DFT results

hybrid DFT (HSE06) run on Np2Cl8F [P-1, no. 2] finished: calculated smallest direct band-gap energy E_g,dir = 0.31 eV
r2SCAN+rVV10 run on Sr2BaAs4 [Fdd2, no. 43] finished: calculated smallest direct band-gap energy E_g,dir = 0.97 eV
hybrid DFT (HSE06) run on PtNaKP2 [Cmcm, no. 63] finished: calculated smallest direct band-gap energy E_g,dir = 1.08 eV, calculated electronic band gap E_g with SOC included = 0.74 eV, calculated direct gap E_g,dir with spin-orbit coupling included = 1.04 eV
hybrid DFT (HSE06) run on BaCa2Se3 [P-3m1] finished: calculated smallest direct band-gap energy E_g,dir = 3.39 eV, calculated electronic band gap E_g with SOC included = 2.55 eV, calculated direct gap E_g,dir with spin-orbit coupling included = 3.27 eV